With DFT-PBEsol, we obtain for a (10-10) film of Sc2Pb (about 9 Å thick, with Hf for the outermost Sc) a density of states within about 0.2 eV of the Fermi level of 1.593 states/eV per atom.
With DFT-PBEsol, we obtain for the (100) surface of D022 NbPd3 (I4/mmm) (5.8 Å film) a density of states within about 0.2 eV of the Fermi level of 0.983 states/eV per atom.